First-principles data

[DFT (PBEsol)] tetragonal Cu4HfY [P4/mmm, no. 123], (101) surface plane, slab thickness = 9.3 Å: γ_surf = 1.9 J/m2
[HISS] hexagonal Zn2CuY3Mg3 [P-62m, no. 189], (10-10) surface plane, slab thickness = 19.2 Å: calculated energy band gap = 0.0 eV
[DFT-LDA] tetragonal Mo2Ta3 [I4/mmm, no. 139]: DOS within ~0.4 eV of E_F = 0.901 states/eV per atom
[r²SCAN+rVV10] monoclinic lithium hydrogen selenide [Cc, no. 9], V(H)^{0}, 72-atom simulation cell: M_tot per cell = 1 μ_B, max. atomic spin moment m_s = 0.547 μ_B
[DFT (PBEsol)] triclinic MoK2O3S [P-1, no. 2], F(S), on 1 of 4 sublattice sites (remark: doubtful: it relaxed to a cell whose proportions differ from the given one's by over 8%): M_tot per cell = 1 μ_B, max. atomic spin moment m_s = 0.329 μ_B
[BEEF-vdW] Ca4Al6O13 [I-43m], Na substituting for Al, 1 in 12: M_tot per cell = 2 μ_B, max. atomic spin moment m_s = 0.302 μ_B
[DFT (PBEsol)] Rb2NaAsF6 [Fm-3m], neutral Na vacancy, 40-atom cell: M_tot per cell = 1 μ_B, max. atomic spin moment m_s = 0.070 μ_B
[r²SCAN+SOC] triclinic MoTa3 [P-1, no. 2], V(Mo)^{0}, 32-atom simulation cell: DOS within ~0.4 eV of E_F = 1.041 states/eV per atom
[MVS] YbIn3 [Pm-3m], (111) surface, 7.9 Å film: work function = 3.7 eV
[PBEsol+SOC] orthorhombic Co2MgP2 [Fmmm, no. 69]: DOS within ~0.4 eV of E_F = 0.556 states/eV per atom
[DFT (r2SCAN)] trigonal Ag2Pt3 [P-3m1, no. 164], (10-11) surface plane, slab thickness = 9.4 Å: average nearest-neighbor distance = 2.706 Å, height difference between the highest and lowest nuclei in the film = 9.426 Å, minimum atomic pair distance r_min = 2.644 Å
[PET-OMat-S (machine-learned potential)] trigonal Al2Nb4CN [P-3m1, no. 164]: bulk modulus B_0 = 164 GPa
[hybrid DFT (HSE06)] orthorhombic RuUB4 [Cmmm, no. 65], V(U)^{0}, 24-atom simulation cell: DOS within ~0.4 eV of E_F = 0.208 states/eV per atom, spin polarisation of the electronic states near the Fermi level = 13.85 %, M_tot per cell = 4.669 μ_B, max. atomic spin moment m_s = 1.597 μ_B
[DFT (r2SCAN)] Al [R-3m], (10-11) surface, 12.2 Å film: average nearest-neighbor distance = 2.788 Å, height difference between the highest and lowest nuclei in the film = 10.55 Å, minimum atomic pair distance r_min = 2.778 Å
[DFT-LDA] orthorhombic lead dioxide [Pnma, no. 62], (001) surface plane, slab thickness = 8.5 Å (remark: doubtful: the cells may differ in a second way, such as a distortion that only some of them made, so their differences needn't come from the stated change): calculated minimum direct band gap = 0.479 eV
[r²SCAN+rVV10] cubic lithium magnesium nitride [F-43m, no. 216], (110) surface plane, slab thickness = 5.3 Å: electron affinity χ = 3.0 eV
[MACE-MPA-0 (machine-learned potential)] tetragonal Pd3Ca2 [P4/mbm, no. 127], (100) surface plane, slab thickness = 10.5 Å: γ_surf = 0.9 J/m2
[hybrid DFT (HSE06)] trigonal ordered ZrNi2In0.5Ga0.5 [P-3m1, no. 164], (10-10) surface plane, slab thickness = 7.2 Å (remark: doubtful: it includes the strain energy of another functional's geometry): γ_surf = 2.2 J/m2
[DFT (PBEsol)] orthorhombic ZnTiInScN [Pmmm, no. 47]: cell volume per atom = 16 Å3/atom
[hybrid DFT (HSE06)] AgIn2SbTe2 [Cm], Pb substituting for In, 1 in 12 (remark: doubtful: it includes the strain energy of another functional's geometry): substitutional energy = 1.0 eV
[rev-vdW-DF2] tetragonal GaMgSrGe2 [I-4m2, no. 119]: calculated energy band gap = 0.0 eV
[SevenNet-l3i5 (machine-learned potential)] tetragonal Ir4BaSi4 [I4/m, no. 87]: isotropic shear modulus μ (Hill approximation) = 44.70 GPa, polycrystalline Young's modulus (Hill) = 121.8 GPa, elastic constant C11 = 190.7 GPa, elastic constant C12 = 140.7 GPa, elastic constant C13 = 116.0 GPa, elastic constant C33 = 201.3 GPa
[PET-OMAD-S (machine-learned potential)] NiB [C2/c], neutral H interstitial, 32-atom cell, B-rich: formation energy = 1.1 eV
[hybrid DFT (HSE06)] rhombohedral Al9Y2Sr [R-3m, no. 166], K(Sr), on 1 of 4 sublattice sites: substitutional energy = 1.4 eV